| Crystal | Symmetry | Case | Theory | Result |
|---|---|---|---|---|
| monoclinic Bi$_2$Sb$_4$S$_4$Te$_5$ | Cm, no. 8 | 2D form, 1 ML | r2SCAN+D3(BJ) | ⟨d$_{NN}$⟩ 2.826 Å; separation of the outermost nuclei along the surface normal 7.359 Å; lattice constant a 4.141 Å; unit cell dimension b 21.48 Å |
| rhombohedral LaPd$_2$Ga (10$\bar{1}$0) | R$\bar{3}$m, no. 166 | 7.6 Å thick | r2SCAN | ⟨d$_{NN}$⟩ 2.646 Å; film thickness (nucleus to nucleus) 6.179 Å; shortest interatomic distance 2.485 Å |
| monoclinic Mg$_2$VBr$_6$ | C2/m, no. 12 | 2D form, 1 ML | r2SCAN+D3(BJ) | ⟨d$_{NN}$⟩ 2.652 Å; separation of the outermost nuclei along the surface normal 3.006 Å; lattice constant a 3.813 Å; unit cell dimension b 19.76 Å |
| tetragonal InGa$_2$Al$_2$P$_5$ (100) | I$\bar{4}$m2, no. 119 | 5.9 Å thick | PBEsol | ⟨d$_{NN}$⟩ 2.370 Å; film thickness (nucleus to nucleus) 4.498 Å; shortest interatomic distance 2.330 Å |
| trigonal SrAg$_2$SeTe (11$\bar{2}$0) | P3m1, no. 156 | 4.5 Å thick | HSE06 | ⟨d$_{NN}$⟩ 2.736 Å; film thickness (nucleus to nucleus) 3.056 Å; shortest interatomic distance 2.610 Å |
| Fe6Co | - | (11-20) film, about 10 Å thick ({321} on the underlying cubic axes), with Al for the outermost Fe | PBEsol | ⟨d$_{NN}$⟩ 2.394 Å; separation of the outermost nuclei along the surface normal 9.789 Å; substituent–host NN distance in the slab 2.439 Å |
| rhombohedral CaPd$_3$Au$_2$ (0001) | R$\bar{3}$m, no. 166 | 21.0 Å thick | r2SCAN | ⟨d$_{NN}$⟩ 2.818 Å; film thickness (nucleus to nucleus) 19.75 Å; shortest interatomic distance 2.778 Å |
| Sc₃MnC₃(001) slab | Cmcm, orthorhombic | 11.7 Å film | r2SCAN | ⟨d$_{NN}$⟩ 1.986 Å; film thickness (nucleus to nucleus) 9.507 Å; shortest interatomic distance 1.764 Å |